Calculated properties

InGaZnO₄ (amorphous, low density, 4.75 g/cm³), In atom (bonded to 5 O at 2.08 to 2.27 Å), pristine structure from quench run 3 | r2SCAN with semicore states (remark: such values missed their lab check, which had only other elements; a learned potential made the glass) | ¹¹⁵In quadrupole coupling C_Q (eQV_zz/h): -60 MHz